At the r²SCAN level, InIrSe3 [C2/m] (at 600 K) shows a frequency below which heat is carried (50%) of 33 cm-1 and a frequency below which heat is carried (90%) of 83 cm-1.
According to r²SCAN, monoclinic Cr11 K3 S18 [No. 12] (absolute temperature 600 K) has a frequency below which heat is carried (50%) of 83 cm-1 and a frequency below which heat is carried (90%) of 191 cm-1.
According to r²SCAN, orthorhombic ordered Ba0.5Sr1.5Si [No. 26] (absolute temperature 600 K) has a frequency below which heat is carried (50%) of 34 cm-1 and a frequency below which heat is carried (90%) of 115 cm-1.
According to r²SCAN, hexagonal Co3 Ru1 [No. 187] (absolute temperature 300 K) has a frequency below which heat is carried (50%) of 141 cm-1 and a frequency below which heat is carried (90%) of 196 cm-1.
At the r²SCAN+rVV10 level, Sn3O4 [P21/c] (at 600 K) shows a frequency below which heat is carried (50%) of 43 cm-1 and a frequency below which heat is carried (90%) of 142 cm-1.
According to r²SCAN, cubic titanium trialuminide (absolute temperature 600 K) has a frequency below which heat is carried (50%) of 189 cm-1 and a frequency below which heat is carried (90%) of 286 cm-1.
According to r²SCAN, ScInO3 [R-3] (at 300 K) has a frequency below which heat is carried (50%) of 67 cm-1 and a frequency below which heat is carried (90%) of 181 cm-1.
According to r²SCAN, InGaO3 [R-3] (at 300 K) has a frequency below which heat is carried (50%) of 65 cm-1 and a frequency below which heat is carried (90%) of 185 cm-1.